DFT results

r2SCAN+rVV10 gives the (0001) face of rhombohedral Rh$_{2}$NiAl$_{4}$ in R$\bar{3}$m, #166 (13.3-Å-thick slab) a density of states within about 0.2 eV of the Fermi energy of 0.328 states/eV per atom.
r²SCAN predicts that the (100) surface of CaRhPtGa2 in P4/nmm (4.2 Å film) (remark: doubtful) has a density of states within about 0.2 eV of the Fermi energy of 0.573 states/eV per atom.
r²SCAN predicts that the (11$\bar{2}$0) face of MAX-phase Ti$_{2}$GaC (7.6-Å-thick slab) has a density of states within about 0.2 eV of the Fermi energy of 0.725 states/eV per atom.
r²SCAN predicts that the (1 1 0) face of tetragonal ordered Mg$_{0.5}$Zn$_{0.5}$Sc in P4mm, #99 (4.4-Å-thick slab) has a density of states within about 0.2 eV of the Fermi energy of 1.101 states/eV per atom.
r²SCAN gives a (100) thin film of YbAu$_{2}$Si$_{2}$ (around 11 angstroms thick, outermost gold swapped out for platinum) (remark: doubtful) a density of states within about 0.2 eV of the Fermi energy of 0.371 states/eV per atom.
r²SCAN predicts that the (1 1 0) face of cubic WCr$_{3}$ in Fm$\bar{3}$m, #225 (8.2-Å-thick slab) has a density of states within about 0.2 eV of the Fermi energy of 0.958 states/eV per atom.
r²SCAN gives the (0 0 1) face of rock-salt zirconium(III) nitride in Fm$\bar{3}$m, #225 (15.9-Å-thick slab) a density of states within about 0.2 eV of the Fermi energy of 0.338 states/eV per atom.
HSE gives tetragonal Hf$_{5}$In$_{3}$ in P4/mmm, #123 a density of states within about 0.2 eV of the Fermi energy of 0.509 states/eV per atom.
r²SCAN predicts that the (1 1 0) face of tetragonal Sc$_{4}$Zr in I4/m, #87 (5.1-Å-thick slab) has a density of states within about 0.2 eV of the Fermi energy of 2.209 states/eV per atom.
HISS gives orthorhombic V$_{5}$Cu in Cmmm, #65 a density of states within about 0.2 eV of the Fermi energy of 0.753 states/eV per atom.
r²SCAN predicts that the (1 0 0) face of orthorhombic nickel arsenide sulfide in Pca2$_{1}$, #29 (5.6-Å-thick slab) has a density of states within about 0.2 eV of the Fermi energy of 0.544 states/eV per atom.
r²SCAN predicts that a (001) film of Ca4LaSe5 (about 15 Å thick ({100} on the underlying cubic axes), with Zn for the outermost Ca) has a density of states within about 0.2 eV of the Fermi energy of 0.125 states/eV per atom.
r²SCAN predicts that the (1 1 0) face of tetragonal Mg$_{4}$ZnSn$_{3}$ in P4/mmm, #123 (6.8-Å-thick slab) has a density of states within about 0.2 eV of the Fermi energy of 0.401 states/eV per atom.
r²SCAN gives monoclinic Zr$_{2}$NbTe$_{6}$ in C2/m, #12 a density of states within about 0.2 eV of the Fermi energy of 0.481 states/eV per atom.
LDA (VWN) predicts that a 2D sheet of rhombohedral Nb$_{2}$CSe$_{2}$ in R$\bar{3}$m, #166 (3 ML) has a density of states within about 0.2 eV of the Fermi energy of 0.238 states/eV per atom.
SG4 gives a (010) thin film of IrRh$_{2}$In$_{3}$ (thickness ≈ 13 Å, indexed as {110} in the underlying cubic cell) a density of states within about 0.2 eV of the Fermi energy of 0.533 states/eV per atom.